Computed values

| Formula | Symmetry | Method | Compression modulus [GPa] |
|---|---|---|---|
| lead bismuth telluride Pb4Bi5Te5 | #44 | r²SCAN+rVV10 | 39 |